Calculated properties

Calculations on interstitial B paired with interstitial O in ruthenium [#194] (96-site cell, pair separation 1.55 Å, 3 common host neighbours, B with 6 and O with 4 Ru neighbours) with DFT (r2SCAN) (remark: not checked against measurements; may not be converged with the cell's size) yield a binding energy (positive for attraction) of -1.228 eV.
With PBEsol on rescaled r²SCAN geometries, we obtain for interstitial C paired with Ta substituting for Mo in molybdenum [#229] (cell with 108 lattice sites, defect–defect distance 2.22 Å, 4 bridging host atoms, C 5-fold coordinated to Mo) (remark: not checked against measurements) a binding energy (positive for attraction) of 0.141 eV.